Calculated properties

tetragonal ZnPt2Cu (I-4m2, No. 119)
functional: PET-OMat-S (machine-learned potential)
bulk modulus: 173 GPa

monoclinic ZrGeO4 (C2/m, No. 12)
functional: SevenNet-0 (machine-learned potential)
energy of formation: -2.46 eV/atom

monoclinic CuBaBSe3 (C2/m, No. 12), external pressure of 6 GPa
functional: r²SCAN
volume: 21.5 Å³/atom

orthorhombic AlRuMg (Pmmm, No. 47)
functional: r²SCAN
volume: 18.3 Å³/atom

monoclinic ordered Bi2Te0.5Se2.5 (Cm, No. 8)
functional: rVV10
shear modulus (Hill average): 20.63 GPa
Young's modulus (Hill average): 52.06 GPa
highest zone-centre vibration of the computed cell: 162.7 cm⁻¹
energy of mixing from Bi2Te3 and Bi2Se3 in the R-3m structure: -1.587 meV/atom
Poisson's ratio (Hill average): 0.262

Sc2AlN3 (P-3m1), -1.5% biaxial strain in the (0001) plane
functional: SCAN
volume: 10.1 Å³/atom

tetragonal Al3Os4Si (P4/mmm, No. 123)
functional: PET-OMat-S (machine-learned potential)
volume: 13.5 Å³/atom

monoclinic ordered MgS0.25Se0.75 (Cm, No. 8)
functional: GGA-PBEsol
energy of formation: -1.26 eV/atom